Task: estimate the r2SCAN result for TaCo (Pm-3m) (-2% biaxial strain in the (001) plane) (remark: not the ground state; doubtful).
Answer: volume 14 Å³/atom

Q: What does HSE06 give for LaRhSiP (P4/nmm, no. 129)?
A: The bulk modulus is 109 GPa.

Q: What does PBEsol give for W3Au (Pm-3n, no. 223) (under uniaxial strain of -0.8% in the [111] direction)?
A: The energy relative to the unstrained cell is 0.293 meV/atom and the uniaxial stress, positive in tension is -0.841 GPa.

Q: What does PBEsol+DMFT give for TaPd (P4/nmm, no. 129)?
A: The largest lasting moment of a d shell in the paramagnet is 0.000 μB, the largest instantaneous moment of a d shell is 0.820 μB and the mass enhancement of the quasiparticles is 1.008.

Q: What does RPA@r2SCAN give for titanium(IV) carbide (P-6m2, no. 187)?
A: The formation energy is -0.2 eV/atom.
Experimentally, TiC (Fm-3m) has a formation enthalpy of -184.1 kJ/mol (298.15 K, oxygen bomb calorimetry).

Q: What does HSE06 give for InGa4P2As3 (Imm2) (-1% uniaxial strain along [010])?
A: The longest distance from As to its first shell of neighbours is 2.600 Å and the mean transverse strain is 0.166 %.

Task: estimate the PBEsol result for BaSrRhGe (R3m, no. 160).
Answer: formation energy -0.5 eV/atom

Task: estimate the rev-vdW-DF2 result for CoAsO4 (Pnc2, no. 30).
Answer: shear modulus (Hill average) 141.9 GPa, Young's modulus (Hill average) 351.0 GPa, Poisson's ratio (Hill average) 0.237, longitudinal speed of sound in a polycrystal 8.236 km/s and transverse speed of sound in a polycrystal 4.835 km/s

Task: estimate the r2SCAN+D3(BJ)-ATM result for C10H12Cl2AgN4O2 (P-1, no. 2) (at 3 GPa) (remark: doubtful: the average over energy may be far from the value at the Fermi level itself, and can even change the other way).
Answer: density of states within about 0.4 eV of the Fermi level 0.087 states/eV per atom

Task: estimate the SevenNet-0 (machine-learned potential) result for sulfurous anhydride (I41/amd, no. 141) (remark: doubtful: it includes the strain energy of another functional's geometry).
Answer: energy relative to the Aea2 structure 1090 meV/atom

Task: estimate the PBEsol result for Ga2Al2P3Sb (Cm, no. 8) (remark: doubtful).
Answer: static dielectric constant 13

Q: What does r2SCAN give for La3CuN3 (P4/mmm, no. 123)?
A: The lattice constant a is 3.773 Å, the lattice constant c is 8.723 Å, the density is 6.985 g/cm³ and the mean distance to the nearest neighbour is 2.239 Å.

Q: What does HSE06 give for NaZnAs (P63/mmc, no. 194)?
A: The volume is 22 Å³/atom.

Task: estimate the r2SCAN+D3(BJ) result for KCuC2 (P4/mmm, no. 123).
Answer: formation energy 0.2 eV/atom

Q: What does MACE-MPA-0 (machine-learned potential) give for Sr2SnH8 (C2/m, no. 12)?
A: The formation energy is -0.2 eV/atom.

Q: What does r2SCAN give for ZnCd4Se2Te3 (Cm, no. 8)?
A: The mean distance from the Cd site to its 4 nearest neighbours is 2.774 Å.

Q: What does HSE06 give for LiTlTiF6 (P312, no. 149) (+1.5% (0001) biaxial strain)?
A: The calculated smallest direct gap is 5.185 eV, the energy relative to the unstrained cell is 0.607 meV/atom and the mean in-plane stress, positive in tension is 0.808 GPa.

Q: What does r2SCAN give for KTcCl6 (R-3m)?
A: The formation energy is -1.1 eV/atom.

Task: estimate the HLE17 result for CaHfN2 (Pmmn, no. 59).
Answer: hole mass (harmonic mean over directions) 0.722 m_e

Task: estimate the LDA result for CoNi3Si4 (Pmc21, no. 26) (-4.5% (001) biaxial strain).
Answer: density of states within about 0.4 eV of the Fermi level 0.285 states/eV per atom

Task: estimate the HSE06 result for BaAg2TiTeS2Se (P1, no. 1).
Answer: calculated band gap 1.9 eV

Q: What does PBEsol give for Co2BiSbO6 (R-3, no. 148) (FM)?
A: The density of states within about 0.2 eV of the Fermi level is 0.762 states/eV per atom, the spin polarisation near the Fermi level is -99.98 % and the largest spin moment on one atom is 2.519 μB.

Q: What does HSE06 give for Fe6SiC2F6 (P-31m, no. 162) (cell parameters taken from Ti6SiC2F6)?
A: The largest spin moment on one atom is 3.381 μB.

Q: What does PET-OMat-S (machine-learned potential) give for Mg3Y2Lu2Co2 (C2/m, no. 12) (ordered C2/m structure with 75% unlike-atom pairs)?
A: The formation energy is -0.2 eV/atom.